Simulation summary

CuYP [I41md, No. 109] | MACE-MPA-0 (machine-learned potential) | K0: 107 GPa
Co9B2CSn3 [P-3m1, No. 164] | DFT (PBEsol) | density of states N(E) averaged over approximately EF ± 0.4 eV: 0.803 states/eV per atom | alloy formation enthalpy from the Pm-3m parent compounds Co3BSn and Co3CSn: -9.283 meV atom⁻¹
IrV3Zr2 [R-3m, No. 166], tantalum dopant on a vanadium site (Ta_V), substituted fraction x = 1/12 | TM (remark: doubtful: it includes the strain energy of another functional's geometry) | substitutional energy: 0.23 eV
ordered Hf0.5Ti1.5C [P-3m1, No. 164], manganese dopant on a hafnium site (Mn_Hf), 25% Mn doping | HSE06 hybrid DFT | density of states N(E) averaged over approximately EF ± 0.4 eV: 0.450 states/eV per atom | spin polarisation near the Fermi level: -10.78 % | net spin magnetization integrated over the cell: 3.856 μ_B | largest local spin magnetic moment μ_spin: 3.852 μ_B
Ga2Mg [Fd-3m, No. 227], neutral vacancy on the gallium sublattice (V_Ga), calculated in a cell of 48 atoms | r2SCAN meta-GGA | density of states N(E) averaged over approximately EF ± 0.4 eV: 0.393 states/eV per atom
Ba3LaMg10Si6 [I4mm] | MACE-MPA-0 (machine-learned potential) | speed of sound (shear waves, polycrystal): 3.080 km s⁻¹ | θD from elastic constants: 347.8 K
CdRb2SbH [P21/m, No. 11], (0 1 0) slab, slab thickness = 7.1 Å | HISS+SOC | calculated minimum direct band gap: 1.625 eV
LaYSeS [R3m], neutral S vacancy, 28-atom cell | r2SCAN meta-GGA | average nearest-neighbor outward relaxation at the defect site: 0.045 Å | maximum host-atom displacement: 0.055 Å
MgBaS2, (001)-oriented film, ca. 9 Å thick, in the ordered crystal's own setting, outermost Ba sites occupied by Ca | TASK | ionisation energy: 5.22 eV
RuTa2 [I4/mmm, No. 139], (0 0 1) slab, slab thickness = 19.3 Å | vdW-DF2 | density of states N(E) averaged over approximately EF ± 0.2 eV: 1.119 states/eV per atom
SnGeO3 [P21/c, No. 14] | rVV10 (remark: without LO-TO splitting) | highest phonon wavenumber at q = 0 (without LO–TO splitting): 724 cm⁻¹
KLiMgO2 [C2/m], (110) surface, 9.5 Å film | r2SCAN meta-GGA | calculated minimum direct band gap: 2.440 eV
RbFrO4 [C2/m, No. 12] | SCAN | density of states N(E) averaged over approximately EF ± 0.4 eV: 1.387 states/eV per atom
ilmenite CdSnO3 [R-3] | PBEsol+D3 (remark: doubtful: it includes the strain energy of another functional's geometry) | E_form: -1.58 eV atom⁻¹
Zn2Hg2S3Se [Pm, No. 6], neutral vacancy on the sulfur sublattice (V_S) (site 3 of 3), calculated in a cell of 32 atoms | M05 | calculated largest gap near EF: 3.085 eV | calculated highest occupied to lowest unoccupied eigenvalue gap: 3.085 eV
VWO4 [Pbcn, No. 60], (0 1 0) slab, slab thickness = 16.6 Å | MGGAC (remark: not the ground state; doubtful: the cells may be in different spin or electronic states, so their differences needn't come from the stated change) | net spin moment: 0.39 μ_B/atom
Ca4RhPd3 [P4/mmm], neutral Rh-on-Pd antisite (site 2 of 3), 32-atom cell | HSE06 hybrid DFT | density of states N(E) averaged over approximately EF ± 0.4 eV: 0.313 states/eV per atom
Sn2HfS3Se3 [R3, No. 146], two-dimensional (2D) nanosheet, N = 3 layers | r2SCAN+D3(BJ)-ATM (remark: doubtful) | conduction band minimum below the vacuum level: 5.59 eV
Ga6Mg2Ba [Immm, No. 71], indium dopant on a gallium site (In_Ga) (3-fold site), substituted fraction x = 1/24 | PET-OMat-S (machine-learned potential) | substitutional energy: 0.49 eV
MoTiHfC2N [Imm2, No. 44] | DFT (PBEsol) | density of states N(E) averaged over approximately EF ± 0.4 eV: 0.377 states/eV per atom | alloy formation enthalpy from the Imm2 parent compounds Hf2MoC2N and Ti2MoC2N: 6.683 meV atom⁻¹
ordered CdS0.4Se0.6 [I-4m2, No. 119], neutral cadmium interstitial (Cd_i), 30 atoms per supercell, pure elements as reference | DFT (PBEsol) | defect formation enthalpy ΔHf: 2.04 eV
Ti4Ag3Au5 [Imm2] | AM05 | density of states N(E) averaged over approximately EF ± 0.4 eV: 0.442 states/eV per atom
NiPt3Ta [C2/c, No. 15], (0 0 1) slab, slab thickness = 4.4 Å | DFT (PBEsol) | workfunction: 5.24 eV
In3Ti5 [P63/mcm, No. 193], gallium dopant on an indium site (Ga_In), substituted fraction x = 1/12 | r2SCAN meta-GGA | lattice constant a: 8.017 Å | c: 5.433 Å | avg. dopant–NN distance (11 neighbors): 2.848 Å | ΔV/V (per-atom volumes): -1.135 %